Calculated properties

formula & case & theory & result \\
\hline
wurtzite AlN alloyed with La at 33.3% of the cation sites & (0001)-oriented film at -3% biaxial strain, single Al$_{32}$La$_{16}$N$_{48}$ special quasirandom structure & r²SCAN+rVV10 & ECN(Al) 3.9; mean bond length around Al 1.909 Å; ECN(La) 4.0; mean bond length around La 2.359 Å; ECN(N) 2.9; mean bond length around N 1.934 Å \\
tetragonal P42/nmc Hf$_{0.5}$Zr$_{0.5}$O$_2$ with Al substituting 3.12% of the cation sites and F substituting 1.56% of the anion sites & 0 GPa, Zr$_{16}$Hf$_{15}$AlO$_{63}$F quasirandom supercell, single configuration & r²SCAN+rVV10 & ECN(Al) 4.6; mean bond length around Al 1.845 Å; ECN(Hf) 6.5; mean bond length around Hf 2.131 Å; ECN(Zr) 6.6; mean bond length around Zr 2.151 Å \\
Al$_{0.75}$Sc$_{0.25}$N in the zinc blende structure with calcium occupying 18.8% of the cation sites and compensating vacancies at 6.25% of the nitrogen sites & 0 GPa, Al$_{27}$Sc$_{12}$Ca$_9$N$_{45}$ quasirandom supercell, single configuration & r²SCAN+rVV10 & ECN(Al) 3.8; mean bond length around Al 1.898 Å; ECN(Sc) 3.9; mean bond length around Sc 2.080 Å; ECN(Ca) 3.3; mean bond length around Ca 2.303 Å \\
AlN:Ti,C (layered hexagonal, planarity enforced, Ti = 4.17% of cations, C = 4.17% of anions) & 0 GPa, Al$_{46}$Ti$_2$C$_2$N$_{46}$ quasirandom supercell, single configuration & r²SCAN+rVV10 & ECN(Al) 4.7; mean bond length around Al 1.950 Å; ECN(Ti) 4.8; mean bond length around Ti 1.998 Å; ECN(N) 4.7; mean bond length around N 1.951 Å \\